According to r2SCAN with HSE06 band edges, an Y_Hf center in hafnia [#137] (in the growth that favours it most, with chemical potentials relative to the elements of -8.58 eV for Y and -9.07 eV for Hf) (remark: not checked against measurements) has a defect formation energy of the -1 charge state for EF at the valence band edge of 2.99 eV and a defect formation energy E^f for a mid-gap Fermi level of -0.19 eV.
According to r2SCAN with HSE06 band edges, a Cr_Al center in Al3N4Y [#8] (an ordered alloy, on the 2a site with 4 N neighbours at a mean 1.95 Å, in the growth that favours it most, with chemical potentials relative to the elements of 0 eV for Cr and -1.51 eV for Al) (remark: the host itself is unstable; the chemical potentials are unsure; an unsure finite-size correction; not checked against measurements) has a defect formation energy of the +3 charge state for EF at the valence band edge of -2.36 eV.
According to r2SCAN with HSE06 band edges, an Ar_i center in anatase titanium dioxide [#141] (in the growth that favours it most, with chemical potentials relative to the elements of 0 eV for Ar) (remark: a lower state may be missing; the guest may have taken a host atom's site; not checked against measurements) has a defect formation energy of the +2 charge state for EF at the valence band edge of 1.73 eV and a defect formation energy E^f for a mid-gap Fermi level of 5.36 eV.
According to r2SCAN with HSE06 band edges, a Sb_Al center in Al7BN8 [#8] (an ordered alloy, on the 4b site with 4 N neighbours at a mean 1.90 Å, in the growth that favours it most, with chemical potentials relative to the elements of 0 eV for Sb and -2.23 eV for Al) (remark: the host itself is unstable; the chemical potentials are unsure; not checked against measurements) has a defect formation energy of the +2 charge state for EF at the valence band edge of -1.32 eV, a defect formation energy of the +1 charge state for EF at the valence band edge of 1.44 eV, a defect formation energy of the 0 charge state for EF at the valence band edge of 4.39 eV, a defect formation energy of the -1 charge state for EF at the valence band edge of 9.11 eV, a defect formation energy of the -2 charge state for EF at the valence band edge of 13.43 eV and a defect formation energy of the -3 charge state for EF at the valence band edge of 18.50 eV.
At the hybrid DFT (HSE06) level, a W_i center in ferroelectric lithium niobate [#161] (with the pure elements as reservoirs) (remark: a lower state may be missing; a hybrid suits this metal reservoir poorly; not checked against measurements) shows a defect formation energy of the +4 charge state for EF at the valence band edge of -11.94 eV, a defect formation energy of the +1 charge state for EF at the valence band edge of -0.03 eV and a defect formation energy of the 0 charge state for EF at the valence band edge of 4.20 eV.
According to r2SCAN with HSE06 band edges, a Ta_i center in 4H-silicon carbide (in the growth that favours it most, with chemical potentials relative to the elements of -0.98 eV for Ta) (remark: a lower state may be missing; an unsure finite-size correction; not checked against measurements) has a defect formation energy of the +5 charge state for EF at the valence band edge of 5.79 eV, a defect formation energy of the +4 charge state for EF at the valence band edge of 5.83 eV and a defect formation energy of the +3 charge state for EF at the valence band edge of 6.19 eV.
According to r2SCAN+rVV10 with HSE06 band edges + a hydrogenic model with r2SCAN's band mass, a Cu_i center in ordered GeSe0.75S0.25 [#2] (an ordered alloy, in the growth that favours it most, with chemical potentials relative to the elements of -0.37 eV for Cu) (remark: a lower state may be missing; not checked against measurements) has a defect formation energy of the 0 charge state for EF at the valence band edge of 1.89 eV.
According to hybrid DFT (HSE06), a Ru_Mo center in 2H-molybdenum disulphide [#194] (with the pure elements as reservoirs) (remark: a lower state may be missing; a hybrid suits this metal reservoir poorly; not checked against measurements) has a defect formation energy of the -1 charge state for EF at the valence band edge of 3.98 eV.
According to r2SCAN+rVV10 with HSE06 band edges, a Br_Se center in hexagonal cadmium selenide (in the growth that favours it most, with chemical potentials relative to the elements of -1.57 eV for Br and -1.45 eV for Se) (remark: not checked against measurements) has a defect formation energy of the +1 charge state for EF at the valence band edge of -1.06 eV and a defect formation energy E^f for a mid-gap Fermi level of -0.27 eV.
According to r2SCAN with HSE06 band edges + a polaron self-interaction correction, Zn on Ga's site in GaAl7N8 [Cm] (an ordered alloy, in the growth that favours it most, with chemical potentials relative to the elements of 0 eV for Zn and -0.27 eV for Ga) (remark: not checked against measurements) has a defect formation energy of the 0 charge state for EF at the valence band edge of 2.52 eV.
According to r2SCAN with HSE06 band edges, interstitial Ar in wurtzite ZnO [P63mc] (in the growth that favours it most, with chemical potentials relative to the elements of 0 eV for Ar) (remark: a lower state may be missing; not checked against measurements) has a defect formation energy of the 0 charge state for EF at the valence band edge of 5.21 eV and a defect formation energy E^f for a mid-gap Fermi level of 5.21 eV.
According to r2SCAN with HSE06 band edges, a P_Al center in ordered Sc0.125Al0.875N [#8] (an ordered alloy, on the 2a site with 4 N neighbours at a mean 1.91 Å, in the growth that favours it most, with chemical potentials relative to the elements of -0.12 eV for P and -2.17 eV for Al) (remark: the host itself is unstable; the chemical potentials are unsure; not checked against measurements) has a defect formation energy of the +2 charge state for EF at the valence band edge of -4.34 eV, a defect formation energy of the +1 charge state for EF at the valence band edge of -0.07 eV, a defect formation energy of the 0 charge state for EF at the valence band edge of 3.19 eV, a defect formation energy of the -1 charge state for EF at the valence band edge of 7.53 eV, a defect formation energy of the -2 charge state for EF at the valence band edge of 12.07 eV and a defect formation energy E^f for a mid-gap Fermi level of 1.01 eV.
According to r2SCAN with HSE06 band edges, a Sn_In center in hexagonal indium nitride (with chemical potentials relative to the elements of 0 eV for Sn and 0 eV for In) (remark: an unsure finite-size correction; not checked against measurements) has a defect formation energy of the +1 charge state for EF at the valence band edge of -1.44 eV and a defect formation energy E^f for a mid-gap Fermi level of -1.10 eV.
According to r2SCAN with HSE06 band edges, a Ti_i center in diamond cubic silicon (in the growth that favours it most, with chemical potentials relative to the elements of -1.66 eV for Ti) (remark: a lower state may be missing; the defect may not keep this charge in a larger cell; an unsure finite-size correction) has a defect formation energy of the +3 charge state for EF at the valence band edge of 2.38 eV.
At the r2SCAN with HSE06 band edges level, a C_O center in tetragonal zirconium dioxide (in the growth that favours it most, with chemical potentials relative to the elements of 0 eV for C and -4.58 eV for O) (remark: not checked against measurements) shows a defect formation energy of the -1 charge state for EF at the valence band edge of 7.34 eV and a defect formation energy of the -2 charge state for EF at the valence band edge of 10.04 eV.
At the r2SCAN with HSE06 band edges level, interstitial B in wurtzite GaN [P63mc] (in the growth that favours it most, with chemical potentials relative to the elements of -1.45 eV for B) (remark: a lower state may be missing; not checked against measurements) shows a defect formation energy of the +1 charge state for EF at the valence band edge of 3.61 eV, a defect formation energy of the 0 charge state for EF at the valence band edge of 6.48 eV and a defect formation energy of the -1 charge state for EF at the valence band edge of 9.60 eV.
According to r2SCAN with HSE06 band edges, a P_Ti center in PZT 50/50 [#160] (in the growth that favours it most, with chemical potentials relative to the elements of -3.52 eV for P and -5.26 eV for Ti) (remark: not checked against measurements) has a defect formation energy of the +1 charge state for EF at the valence band edge of 1.21 eV, a defect formation energy of the 0 charge state for EF at the valence band edge of 4.26 eV, a defect formation energy of the -1 charge state for EF at the valence band edge of 6.94 eV and a defect formation energy E^f for a mid-gap Fermi level of 3.15 eV.
According to r2SCAN with HSE06 band edges, Ti on Al's site in YAG (Y3Al5O12) [Ia-3d] (on the 16a site with 6 O neighbours at a mean 1.92 Å, in the growth that favours it most, with chemical potentials relative to the elements of -0.98 eV for Ti and -1.43 eV for Al) (remark: not checked against measurements) has a defect formation energy of the +1 charge state for EF at the valence band edge of -4.22 eV, a defect formation energy of the 0 charge state for EF at the valence band edge of 0.30 eV, a defect formation energy of the -1 charge state for EF at the valence band edge of 6.32 eV and a defect formation energy E^f for a mid-gap Fermi level of -1.09 eV.
At the r2SCAN with HSE06 band edges level, an As_i center in tetragonal perovskite BTO (in the growth that favours it most, with chemical potentials relative to the elements of 0 eV for As) (remark: the perfect host is probably unstable at 0 K; a lower state may be missing; not checked against measurements) shows a defect formation energy of the +4 charge state for EF at the valence band edge of -2.81 eV, a defect formation energy of the +3 charge state for EF at the valence band edge of -1.50 eV, a defect formation energy of the +1 charge state for EF at the valence band edge of 4.60 eV, a defect formation energy of the 0 charge state for EF at the valence band edge of 7.61 eV, a defect formation energy of the -1 charge state for EF at the valence band edge of 10.17 eV and a defect formation energy E^f for a mid-gap Fermi level of 3.46 eV.
At the r2SCAN with HSE06 band edges level, a Ti_i center in cubic calcium fluoride (in the growth that favours it most, with chemical potentials relative to the elements of 0 eV for Ti) (remark: a lower state may be missing; the guest may have taken a host atom's site; an unsure finite-size correction; not checked against measurements) shows a defect formation energy of the +4 charge state for EF at the valence band edge of -16.41 eV and a defect formation energy of the +3 charge state for EF at the valence band edge of -13.38 eV.
At the r2SCAN+rVV10 with HSE06 band edges level, an Al_Sn center in tetragonal tin monoxide (in the growth that favours it most, with chemical potentials relative to the elements of -4.02 eV for Al and 0 eV for Sn) (remark: an unsure finite-size correction; not checked against measurements) shows a defect formation energy of the +1 charge state for EF at the valence band edge of 2.05 eV and a defect formation energy E^f for a mid-gap Fermi level of 2.19 eV.
According to r2SCAN with HSE06 band edges, interstitial Ta in cubic Y2O3 [Ia-3] (in the growth that favours it most, with chemical potentials relative to the elements of 0 eV for Ta) (remark: a lower state may be missing; not checked against measurements) has a defect formation energy of the +2 charge state for EF at the valence band edge of -2.31 eV, a defect formation energy of the +1 charge state for EF at the valence band edge of 1.88 eV, a defect formation energy of the 0 charge state for EF at the valence band edge of 6.38 eV and a defect formation energy of the -1 charge state for EF at the valence band edge of 11.40 eV.
According to r2SCAN with HSE06 band edges, a Ta_i center in rutile germania (in the growth that favours it most, with chemical potentials relative to the elements of -4 eV for Ta) (remark: a lower state may be missing; an unsure finite-size correction; not checked against measurements) has a defect formation energy of the +5 charge state for EF at the valence band edge of -4.65 eV, a defect formation energy of the +4 charge state for EF at the valence band edge of -2.32 eV, a defect formation energy of the +3 charge state for EF at the valence band edge of -0.64 eV and a defect formation energy E^f for a mid-gap Fermi level of 4.74 eV.
According to r2SCAN with HSE06 band edges, a Zn_Zr center in zircon-type ZrSiO4 (in the growth that favours it most, with chemical potentials relative to the elements of -2.3 eV for Zn and -9.29 eV for Zr) (remark: not checked against measurements) has a defect formation energy of the 0 charge state for EF at the valence band edge of 5.42 eV, a defect formation energy of the -2 charge state for EF at the valence band edge of 7.60 eV and a defect formation energy E^f for a mid-gap Fermi level of 1.15 eV.